{"compound": "CoRh2Ir", "space_group": "Pmmm", "method": "r2SCAN", "free-carrier plasma frequency [eV]": 4.95, "√⟨v_F²⟩ [×10⁵ m/s]": 3.29, "resistivity–mean free path product (ρλ) [×10⁻¹⁶ Ω m²]": 7.47, "minimum plasma frequency [eV]": 4.03, "plasma frequency along the direction where it is highest [eV]": 6.34, "ρ_0λ along the best axis [×10⁻¹⁶ Ω m²]": 5.06}